{"formula": "clean Si(001)-2×1", "case": "reaction SiHCl3(g) → SiCl3* + H* (dissociative adsorption) at neighbouring atoms of two dimers in one row (bare Ge and bare Ge), 2.36 nm² cell", "xc": "r2SCAN+rVV10", "zero-point energy correction to the activation energy from the adsorbed state [eV]": -0.06, "zero-point vibrational energy (ZPVE) correction to the TS energy, relative to the separated reactants [eV]": -0.06, "ZPE shift of the initial-state adsorption energy (before reaction) [eV]": 0.01}
{"formula": "bare amorphous HfO2", "case": "etch step *HfBr3 + HBr(g) → *HfBr3-Br + H (on 1 O) (HBr splitting its H-Br bond; once the site has reacted with 3 HBr), 1.19 nm² cell", "xc": "r2SCAN+rVV10", "remark": "one patch of a glass that a learned potential made; the saddle covers only a later part of the step; the saddle may be that of another motion", "zero-point energy correction to the activation barrier, measured from the initial state of the path [eV]": -0.01, "ZPE correction to ETS (referenced to separated reactants) [eV]": 0.11}
{"formula": "bare GaP(110)", "case": "reaction Si (adatom) + Ga (top layer) → Si (top layer) + Ga (adatom) (an adatom's exchange into the top layer), periodic surface cell, 1.25 nm²", "xc": "r2SCAN+rVV10", "zero-point energy correction to the activation energy [eV]": -0.02, "ΔZPE of reaction [eV]": 0.01}
{"formula": "(101) surface of α-cristobalite SiO2 with 4.9 Q³ silanols per nm²", "case": "reaction O-AlEt2* + H → O-AlEt(CH2CH2)* + H2 (hydrogen abstraction by a radical; following O-H* + AlEt3 → O-AlEt2* + C2H6; the grafted Al is bonded to one O and one OH of the surface), slab area 1.63 nm² per cell", "xc": "r2SCAN+rVV10", "zero-point energy correction to the activation barrier from the adsorbed state [eV]": -0.07, "ZPE contribution to the barrier height measured from the separated reactants [eV]": -0.06, "reaction zero-point energy change ΔZPE (infinitely separated reactants to infinitely separated products) [eV]": -0.10}
{"formula": "β-Si3N4(0001) with a mixed termination of 6.0 NH2 nm⁻² and 6.0 NH nm⁻²", "case": "etch step (*N)2(*NH)SiH + HF(g) + H2O(g) → (*N)2SiHF···*NH2 + H2O(g) (HF adding across the Si-N back bond (to *NH), with H2O as the proton's relay), supercell cross-section 1.50 nm²", "xc": "r2SCAN+rVV10", "ZPE correction to the activation energy from the adsorbed state [eV]": -0.12, "zero-point vibrational energy (ZPVE) contribution to the transition state energy relative to isolated reactants [eV]": 0.07, "zero-point contribution to the pre-reaction co-adsorption energy of the two molecules [eV]": 0.19, "ZPVE term in ΔEr (sep. reactants → sep. products) [eV]": 0.15}
{"formula": "(111) face of silicon capped with hydrogen atoms", "case": "reaction SiH4(g) + H* → SiH3* + H2(g) (exchange with a surface group; the molecule's Si atom gives one of its own H atoms to the leaving group, and takes the surface's) at a surface Si atom, periodic surface cell, 1.15 nm²", "xc": "r2SCAN+rVV10", "zero-point energy correction to the activation energy from the adsorbed state [eV]": -0.13, "zero-point vibrational energy (ZPVE) correction to the TS energy, relative to the separated reactants [eV]": -0.10, "ZPE shift of the initial-state adsorption energy (before reaction) [eV]": 0.03, "change in the reaction energy on including ZPE, for separated reactants going to separated products [eV]": -0.10}
{"formula": "2×1-reconstructed clean Si(001)", "case": "reaction BH3(g) → BH2* + H* (dissociative adsorption; BH2 goes to the Sn atom and H to the Si atom) at the two atoms of one dimer (bare Si and bare Sn), periodic surface cell, 2.36 nm²", "xc": "r2SCAN+rVV10", "zero-point energy correction to the activation energy from the adsorbed state [eV]": -0.06, "zero-point vibrational energy (ZPVE) correction to the TS energy, relative to the separated reactants [eV]": 0.04, "ZPE shift of the initial-state adsorption energy (before reaction) [eV]": 0.10, "zero-point vibrational contribution to the energy of reaction, with the separated reactants as the zero of energy and the product as the final state [eV]": 0.07}
{"formula": "hydroxylated α-Al2O3(0001), with 15.3 bridging OH per nm²", "case": "reaction O-H* + SiMe2(NMe2)2 → O-SiMe2(NMe2)* + HNMe2 (first ligand exchange), 1.37 nm² cell", "xc": "r2SCAN+rVV10", "zero-point energy correction to the activation energy from the adsorbed state [eV]": -0.01, "zero-point vibrational energy (ZPVE) correction to the TS energy, relative to the separated reactants [eV]": -0.01, "ZPE shift of the initial-state adsorption energy (before reaction) [eV]": 0.00, "change in the reaction energy on including ZPE, for separated reactants going to separated products [eV]": 0.02}
{"formula": "H-terminated Si(001)-(2×1) apart from the reaction site, with one P atom in the nearest equivalent top-layer site not bonded to the reaction site", "case": "reaction Si2H6(g) → SiH3* + SiH3* (dissociative adsorption) at the two atoms of one dimer (bare Si and bare Si), no hydrogen adsorbed on phosphorus, 2.36 nm^2 supercell", "xc": "r2SCAN+rVV10", "zero-point energy correction to the activation energy from the adsorbed state [eV]": -0.07, "zero-point vibrational energy (ZPVE) correction to the TS energy, relative to the separated reactants [eV]": -0.04, "ZPE shift of the initial-state adsorption energy (before reaction) [eV]": 0.03, "zero-point vibrational contribution to the energy of reaction, with the separated reactants as the zero of energy and the product as the final state [eV]": 0.05}
{"formula": "Ge(100)(2×1) with two Cl atoms per dimer (one on each Ge)", "case": "etch step (*Ge)2(*GeCl)GeCl + H2O(g) → (*Ge)2(*GeCl)Ge(OH) + HCl(g) (H2O replacing Cl), supercell cross-section 1.28 nm²", "xc": "r2SCAN+rVV10", "ZPE correction to the activation energy from the adsorbed state [eV]": 0.00, "zero-point vibrational energy (ZPVE) contribution to the transition state energy relative to isolated reactants [eV]": 0.07, "zero-point energy term in the adsorption energy of the pre-reaction complex [eV]": 0.07, "ZPVE term in ΔEr (sep. reactants → sep. products) [eV]": -0.07}
{"formula": "clean (10-10) face of ZnO in the wurtzite structure", "case": "etch step CH3F(g) → CH3 (on 1 O) + F (on 2 Zn) (CH3F breaking its C-F bond), supercell cross-section 1.34 nm²", "xc": "r2SCAN+rVV10", "ZPE correction to the activation energy from the adsorbed state [eV]": -0.06, "zero-point vibrational energy (ZPVE) contribution to the transition state energy relative to isolated reactants [eV]": -0.03, "zero-point energy term in the adsorption energy of the pre-reaction complex [eV]": 0.03, "zero-point energy difference, product minus isolated reactants [eV]": 0.04}
{"formula": "amorphous AlF3", "case": "ligand transfer F* + SiHCl(CH3)2 → Cl* + SiHF(CH3)2, which hands Cl to a top Al atom (originally bonded to 5 F), 1.39 nm² cell", "xc": "r2SCAN+rVV10", "remark": "one site of one small amorphous model", "zero-point correction to the activation barrier from the adsorbed state [eV]": -0.02, "ZPE correction to ETS (referenced to separated reactants) [eV]": 0.02, "zero-point energy change upon adsorption prior to reaction [eV]": 0.04, "zero-point correction to ΔEr, non-interacting reactants to non-interacting products [eV]": -0.01}